Simulation summary

At the MACE-MPA-0 (machine-learned potential) level, Ta1 Ti2 W3 in #156 shows a shear modulus (VRH average) of 75.64 GPa, an isotropic Young's modulus in the Voigt–Reuss–Hill (VRH) scheme of 203.2 GPa, an elastic stiffness constant C<sub>11</sub> of 313.4 GPa, an elastic stiffness constant C<sub>12</sub> of 167.5 GPa, an elastic stiffness constant C<sub>13</sub> of 170.7 GPa and an elastic stiffness constant C<sub>33</sub> of 304.4 GPa.

According to PET-MAD-S 1.6 (machine-learned potential), Nb6 Pd1 Ta1 in #139 has a shear modulus (VRH average) of 45.74 GPa, an isotropic Young's modulus in the Voigt–Reuss–Hill (VRH) scheme of 124.0 GPa, an elastic stiffness constant C<sub>11</sub> of 215.3 GPa, an elastic stiffness constant C<sub>12</sub> of 102.6 GPa, an elastic stiffness constant C<sub>13</sub> of 114.1 GPa and an elastic stiffness constant C<sub>33</sub> of 194.8 GPa.